Calculated properties

Compound & Symmetry & System & Theory & Volume [A^3/atom] \\
\hline
rhombohedral magnesium germanium nitride (MgGeN2) & No. 160 & ε_biax = +1.5% in the (0001) plane & DFT-PBEsol & 12.3 \\